DFT results

1. hexagonal ordered ScSe0.5S0.5 [P63/mmc], neutral S vacancy, simulation box of 32 atoms: HSE06 (remark: doubtful: the average over energy may be far from the value at the Fermi level itself, and can even change the other way) electronic DOS in a window of about ±0.4 eV centered on the Fermi energy 0.364 states/eV per atom
2. Zr2TiTe6, neutral Te vacancy (next to 2 Ti and 1 Zr) in a sheet, 27-atom cell: HSE03 electronic DOS in a window of about ±0.4 eV centered on the Fermi energy 0.381 states/eV per atom
3. triclinic Nb7B6S [P-1], two solute atoms near each other: r2SCAN electronic DOS in a window of about ±0.4 eV centered on the Fermi energy 0.357 states/eV per atom
4. WC-type WN, N-site B, x_B = 3.7%: rMS-RPBEl electronic DOS in a window of about ±0.4 eV centered on the Fermi energy 0.471 states/eV per atom
5. rhombohedral CrZrCN [R3m]: r²SCAN+rVV10 (remark: not the ground state) electronic DOS in a window of about ±0.4 eV centered on the Fermi energy 0.283 states/eV per atom, spin polarization P close to the Fermi level 60.06 %, largest local spin magnetic moment μ_spin 2.511 μB
6. enargite-type Cu3SbS4, Cu-site Be (site 2 of 2), 1/12 substitution: r²SCAN+SOC electronic DOS in a window of about ±0.4 eV centered on the Fermi energy 0.358 states/eV per atom
7. monoclinic Sc3SbSe2 [C2/c], Se-site Te (site 1 of 2), 1/12 substitution: HSE06 electronic DOS in a window of about ±0.4 eV centered on the Fermi energy 0.423 states/eV per atom
8. orthorhombic Ba2AgZn3Sb4 [C222]: PBEsol electronic DOS in a window of about ±0.4 eV centered on the Fermi energy 0.255 states/eV per atom
9. monoclinic Pt4Ni4Ge5Si3 [Cm], Ni-site Co (next to 3 Ge and 3 Si), 1/8 substitution: AM05 electronic DOS in a window of about ±0.4 eV centered on the Fermi energy 0.329 states/eV per atom
10. hexagonal TaWMo2Co12 [P-6m2], Mo-site vanadium, 1/6 substitution: r2SCAN (remark: doubtful) electronic DOS in a window of about ±0.4 eV centered on the Fermi energy 0.630 states/eV per atom, spin polarization P close to the Fermi level -10.94 %, total spin magnetic moment of the cell 17.2 μB, largest local spin magnetic moment μ_spin 1.078 μB
11. hexagonal Hf6RuIn2 [P-62m], neutral Ru on the Hf site (14-fold site), simulation box of 27 atoms: TM electronic DOS in a window of about ±0.4 eV centered on the Fermi energy 0.842 states/eV per atom
12. cubic InTe [Fm-3m], In-site Ru, 1/16 substitution: r²SCAN+SOC electronic DOS in a window of about ±0.4 eV centered on the Fermi energy 0.392 states/eV per atom
13. alpha-ZrSi: LAK electronic DOS in a window of about ±0.4 eV centered on the Fermi energy 0.279 states/eV per atom
14. monoclinic TiNiSi4 [C2/m], neutral B interstitial, simulation box of 36 atoms: HSE06 electronic DOS in a window of about ±0.4 eV centered on the Fermi energy 0.221 states/eV per atom
15. RuRh5Al6 [Immm], Ge substituting for Al (next to 6 Rh and 2 Ru), 1 in 12: rev-vdW-DF2 (remark: doubtful) electronic DOS in a window of about ±0.4 eV centered on the Fermi energy 0.265 states/eV per atom
16. tetragonal Ti4BTe2 [I4/m], neutral Te vacancy, simulation box of 28 atoms: r²SCAN+SOC (remark: doubtful: the average over energy may be far from the value at the Fermi level itself, and can even change the other way) electronic DOS in a window of about ±0.4 eV centered on the Fermi energy 0.825 states/eV per atom